Calculated properties

formula  space group  case  functional  remark  result  observed
Te  P3121  +5.4% shear strain between [11-20] and [1-100]  HSE  -  theoretical smallest direct gap 0.962 eV; energy relative to the unstrained cell 2.232 meV/atom; shear stress 0.359 GPa  unstrained Te (P3121): band gap 0.32 eV (300 K, direct)
As1 In6 N4 P1  P3m1, No. 156  +2% biaxial strain in the (0001) plane  r²SCAN  -  strain normal to the (0001) plane -1.544 %  -
Ag3 Pt4 W1  I4/mmm, No. 139  -  WC  -  density of states within about 0.2 eV of the Fermi level 0.544 states/eV per atom  -
Bi2 Cl1 Gd1 O4  P4/mmm, No. 123  -  PBE0  -  lowest optical phonon at the zone centre (negative if imaginary) 56.30 cm⁻¹  -
As2 Ba1 Ge1 O8  C2/m, No. 12  +1.6% biaxial strain in the (001) plane, other dimensions held  HSE12  -  onset of strong absorption (10 per μm) 6.541 eV; reflectance at 589 nm 6.977 %; refractive index at 589 nm 1.718; extinction coefficient at 589 nm 0.000; refractive index at 193 nm 2.073; extinction coefficient at 193 nm 0.097  -
As1 Bi1 Cd1 O5  P-1, No. 2  -3% biaxial strain in the (001) plane  r²SCAN  -  electron effective mass 0.86 electron masses  -
ordered Mg0.25Hg0.75S  R3m, No. 160  -  r²SCAN+rVV10  doubtful: it includes the strain energy of another functional's geometry  formation energy -0.58 eV per atom  -
Ge1 Hf1 O6 Zr1  I4mm, No. 107  -  optB88-vdW  -  density of states within about 0.2 eV of the Fermi level 0.061 states/eV per atom  -